Crystal  Symmetry  Case  Method  Remark  Bulk modulus [GPa]
monoclinic CoNiAlSi₂  #10  1 + 1 superlattice  SevenNet-l3i5 (machine-learned potential)  -  153
orthorhombic MoWCo₈Pt₂  #31  2 + 2 superlattice  EAM (force field)  -  218
orthorhombic BaAg₂ZnGe  #44  -  PET-OMat-S (machine-learned potential)  doubtful: it relaxed to a cell whose proportions differ from the given one's by over 8%  50
trigonal ordered In₀.₅Ga₀.₅P  #156  2 + 2 superlattice  MACE-MPA-0+D3(BJ) (machine-learned potential)  -  74